Computed values

[r2SCAN+U] (001) gillespite-type CaCrSi4O10 surface, terminated by half a layer of Ca over CrO4, from the bulk band edges: ionization energy = 4.01 eV
[r2SCAN] (11-20) Ba1 O4 Sn3 surface (space group P-62c, hexagonal), terminated by BaO over Sn, from the bulk band edges: ionization energy = 4.00 eV
[HSE06] (111) cubic Pb2MgTeO6 surface, terminated by half a layer of Mg over PbO3, from the bulk band edges: ionization energy = 5.90 eV
[r2SCAN] (100) Al3 In1 P4 surface (space group P-43m, cubic), terminated by half a layer of InAl over 2 P, from the bulk band edges: ionization energy = 5.76 eV
[r2SCAN+rVV10] (100) C3H8Cl5N2NaO2Os surface (space group P-1, triclinic), terminated by Cl (out of H2ClO) over H2O (out of H2ClO) and Cl, from the bulk band edges: ionization energy = 6.04 eV
[r2SCAN] Zn2HfO4 (space group C2/m), (100) surface, ending in Zn over O, from the bulk band edges: ionization energy = 6.34 eV
[HSE06] (010) Mo1 O4 Sr2 surface (space group Pbca, orthorhombic), terminated by O over Sr, from the bulk band edges: ionization energy = 2.16 eV
[HSE06] (11-20) Br3 Rh1 Te6 surface (space group R-3c, rhombohedral), terminated by Br over Te2Br2, from the bulk band edges: ionization energy = 6.34 eV
[r2SCAN] NaUO2(BO3) (space group Pbcm), (010) surface, ending in O over U, from the bulk band edges: ionization energy = 6.99 eV
[HSE06] WMoSe4 (space group P-6m2), (0001) surface, ending in Se over W, from the bulk band edges: ionization energy = 5.25 eV
[HSE06] (001) In3 Sc2 Se6 Y1 surface (space group C2/m, monoclinic), terminated by half a layer of In over 3 Se, from the bulk band edges: ionization energy = 3.69 eV
[r2SCAN] (311) Cl4 S1 Sm2 surface (space group C2/c, monoclinic), terminated by half a layer of Cl over half a layer of Cl and SCl, from the bulk band edges (remark: 4f levels left out): ionization energy = 7.26 eV
[r2SCAN+U+rVV10] (001) MnC2O4·2H2O surface (space group C2/c, monoclinic), terminated by 2 O over CH2, from the bulk band edges: ionization energy = 6.92 eV
[r2SCAN+rVV10] Ba2Ge2Te5 (space group Pna21), (001) surface, ending in half a plane of Te over Te and Ge, from the bulk band edges: ionization energy = 5.58 eV
[r2SCAN] (001) As4 Be1 Si2 Zn1 surface (space group I-4, tetragonal), terminated by half a layer of As over BeSi, from the bulk band edges: ionization energy = 5.63 eV
[r2SCAN+U] Mn2Sc2O7 (space group Fd-3m), (110) surface, ending in half a plane of O over half a plane of MnSc, half a plane of O and MnScO3, from the bulk band edges: ionization energy = 6.82 eV